{"formula": "CoPdNi", "sg": "No. 156", "case": "Au on the Pd site (Au(Pd)) (site 1 of 4), 8.33% Au substitution", "xc": "r2SCAN", "lattice parameter along the a axis [Å]": 2.615, "lattice parameter c [Å]": 25.10, "mean dopant-site bond length (CN = 12) [Å]": 2.656, "volume change per atom [%]": 0.748}
{"formula": "SrCuTeF", "sg": "No. 129", "case": "Sb on the Te site (Sb(Te)), 1 of 8 replaced", "xc": "r2SCAN", "lattice parameter along the a axis [Å]": 4.228, "lattice parameter c [Å]": 9.276, "mean dopant-site bond length (CN = 4) [Å]": 2.569, "volume change per atom [%]": 0.215}
{"formula": "Ga₄AlN₂P₃", "case": "slab model of the (112̄0) surface, with a thickness of about 7 Å, orientation given in the ordered crystal's own axes", "xc": "PBEsol", "lattice parameter along the a axis [Å]": 6.214, "b [Å]": 14.90, "⟨dNN⟩ [Å]": 2.059, "height difference Δz between the highest and lowest atoms [Å]": 6.389}
{"formula": "NbTi₅O₁₂", "sg": "No. 12", "xc": "r2SCAN", "lattice parameter along the a axis [Å]": 8.841, "b [Å]": 6.576, "lattice parameter c [Å]": 7.188}
{"formula": "MgHgSn₂P₄", "sg": "No. 82", "case": "Ge on the P site (Ge(P)), 1 of 16 replaced", "xc": "r2SCAN", "lattice parameter along the a axis [Å]": 5.903, "lattice parameter c [Å]": 11.67, "mean dopant-site bond length (CN = 4) [Å]": 2.623, "volume change per atom [%]": 0.808}
{"formula": "Li5Tl2", "sg": "R-3m", "case": "Cd substituting for Tl, 1 in 8", "xc": "r2SCAN", "lattice parameter along the a axis [Å]": 4.671, "lattice parameter c [Å]": 20.30, "mean dopant-site bond length (CN = 14) [Å]": 3.074, "volume change per atom [%]": -0.243}
{"formula": "Hf₃Nb₂Mo₃C₄", "sg": "No. 156", "xc": "r2SCAN", "lattice parameter along the a axis [Å]": 3.131, "lattice parameter c [Å]": 19.96}
{"formula": "Ti₂TaNbAl₁₂", "sg": "No. 123", "xc": "r2SCAN", "lattice parameter along the a axis [Å]": 3.826, "lattice parameter c [Å]": 17.14}
{"formula": "YRh4Ga2Al", "sg": "R-3m", "xc": "r2SCAN", "lattice parameter along the a axis [Å]": 4.334, "lattice parameter c [Å]": 22.16, "ρ [g/cm3]": 9.216, "⟨dNN⟩ [Å]": 2.561, "minimum nearest-neighbour distance [Å]": 2.465}
{"formula": "post-perovskite magnesium metagermanate", "case": "Ru on the Ge site (Ru(Ge)), 1 of 6 replaced", "xc": "HSE06", "lattice parameter along the a axis [Å]": 2.834, "b [Å]": 9.338, "lattice parameter c [Å]": 6.969, "mean dopant-site bond length (CN = 6) [Å]": 1.976, "volume change per atom [%]": 1.682}
{"formula": "C₆NH₆Br₃", "sg": "No. 11", "xc": "r²SCAN+D3(BJ)", "lattice parameter along the a axis [Å]": 8.301, "b [Å]": 6.500, "lattice parameter c [Å]": 8.475}
{"formula": "RhPt₃", "sg": "No. 123", "xc": "r2SCAN", "lattice parameter along the a axis [Å]": 2.761, "lattice parameter c [Å]": 7.846, "ρ [g/cm3]": 19.11, "⟨dNN⟩ [Å]": 2.733, "minimum nearest-neighbour distance [Å]": 2.724}
{"formula": "Mg₃Y₃Ir₂Au", "case": "slab model of the (101̄0) surface, with a thickness of about 13 Å, orientation given in the ordered crystal's own axes", "xc": "PBEsol", "lattice parameter along the a axis [Å]": 3.985, "b [Å]": 7.327, "⟨dNN⟩ [Å]": 2.724, "height difference Δz between the highest and lowest atoms [Å]": 11.39}
{"formula": "Y₂GaSi₂", "case": "slab model of the (100) surface, with a thickness of about 8 Å, orientation given in the ordered crystal's own axes", "xc": "PBEsol", "lattice parameter along the a axis [Å]": 5.802, "b [Å]": 8.561, "⟨dNN⟩ [Å]": 2.659, "height difference Δz between the highest and lowest atoms [Å]": 6.255}
{"formula": "Cu₃VSe₂Te₂", "sg": "No. 35", "xc": "r2SCAN", "lattice parameter along the a axis [Å]": 8.005, "b [Å]": 8.271, "lattice parameter c [Å]": 5.733}
{"formula": "K2Na2ThO4", "sg": "C2/m", "case": "Rb substituting for K, 1 in 6", "xc": "r2SCAN", "lattice parameter along the a axis [Å]": 12.72, "b [Å]": 3.732, "lattice parameter c [Å]": 8.941, "mean dopant-site bond length (CN = 5) [Å]": 2.877, "volume change per atom [%]": 0.920}